Calculated properties

Crystal; System; Method; Remark; Result
amorphous In-Ga-Zn oxide (In:Ga:Zn = 1:4:1); "Ga atom (with a share of the trapped electrons; neighbours O at 1.88, 1.89 and 1.93 Å; nearest metal Ga at 2.60 Å; 1.42 Å from the defect) at an O vacancy (charge 0; the missing O was bonded to 3 Ga; nearest metals Ga at 1.4 Å, Ga at 1.7 Å, Ga at 2.4 Å, Ga at 3.5 Å and In at 3.6 Å)"; LAK on r²SCAN geometries; "such values missed their lab check; a learned potential made the glass; the sign means little, as η is near 1"; "⁷¹Ga QCC (C_Q) -15.8 MHz; asymmetry parameter η of the electric field gradient tensor 0.80"
In-Ga-O in the amorphous phase (In:Ga at. ratio 2:1); Ga atom (bonded to 4 O at 1.78 to 1.91 Å), defect-free, quenched sample 7; DFT (r2SCAN); "such values missed their lab check; a learned potential made the glass"; "⁷¹Ga QCC (C_Q) -23.5 MHz; asymmetry parameter η of the electric field gradient tensor 0.63"
In-Ga-O in the amorphous phase (In:Ga at. ratio 1:5); "Ga atom (bonded to 5 O; 3.91 Å from the defect) at interstitial H (charge +1; as a hydroxyl; nearest metals Ga at 2.3 Å, In at 2.6 Å, Ga at 2.7 Å, In at 2.9 Å and In at 2.9 Å)"; DFT (r2SCAN); "such values missed their lab check; a learned potential made the glass"; "⁷¹Ga QCC (C_Q) 12.8 MHz; asymmetry parameter η of the electric field gradient tensor 0.61"
Ga-Zn-O in the amorphous phase (Ga:Zn at. ratio 5:1); "Ga atom (bonded to 4 O; 1.96 Å from the defect) at an O vacancy (charge +2; the missing O was bonded to 2 Ga and 1 Zn; nearest metals Ga at 2.0 Å, Ga at 2.1 Å, Zn at 2.5 Å, Ga at 3.6 Å and Zn at 3.7 Å)"; LAK on r²SCAN geometries; "such values missed their lab check; a learned potential made the glass; the sign means little, as η is near 1"; ⁷¹Ga QCC (C_Q) -24.3 MHz
amorphous Ga-Zn oxide (Ga:Zn = 1:1); "Ga atom (bonded to 5 O; to 4 O without the defect; 2.39 Å from the defect) at an O vacancy (charge +2; the missing O was bonded to 1 Ga and 2 Zn; nearest metals Zn at 1.9 Å, Ga at 2.4 Å, Zn at 2.4 Å, Ga at 2.7 Å and Zn at 2.8 Å)"; HSE06 on r²SCAN geometries; "such values missed their lab check; a learned potential made the glass"; ⁷¹Ga QCC (C_Q) -25.2 MHz
amorphous Ga₂O₃ (a-Ga₂O₃); "Ga atom (bonded to 4 O; 3.34 Å from the defect) at interstitial H (charge -1; as a hydroxyl; nearest metals Ga at 2.4 Å, Ga at 2.5 Å, Ga at 2.7 Å, Ga at 3.3 Å and Ga at 3.3 Å)"; DFT (r2SCAN); "such values missed their lab check; a learned potential made the glass; metals trap two of the electrons; includes a lasting rearrangement of the glass"; "⁷¹Ga QCC (C_Q) -19.1 MHz; asymmetry parameter η of the electric field gradient tensor 0.07"
amorphous In-Ga oxide (In:Ga = 1:2); "Ga atom (with a share of the trapped electrons; neighbours O at 1.84, 1.90 and 1.93 Å; nearest metal Ga at 2.64 Å; 1.62 Å from the defect) at an O vacancy (charge 0; the missing O was bonded to 1 In and 3 Ga; nearest metals Ga at 1.6 Å, Ga at 1.7 Å, Ga at 2.3 Å, In at 2.7 Å and Ga at 3.2 Å)"; DFT (r2SCAN); "such values missed their lab check; a learned potential made the glass"; "⁷¹Ga QCC (C_Q) -13.0 MHz; asymmetry parameter η of the electric field gradient tensor 0.65"
amorphous In-Ga-Zn-O (In:Ga:Zn = 3:2:1); "Ga atom (bonded to 4 O; 3.59 Å from the defect) at interstitial H (charge +1; as a hydroxyl; nearest metals Ga at 2.5 Å, In at 2.6 Å, In at 2.8 Å, In at 3.1 Å and In at 3.3 Å)"; LAK on r²SCAN geometries; "such values missed their lab check; a learned potential made the glass"; ⁷¹Ga QCC (C_Q) -15.1 MHz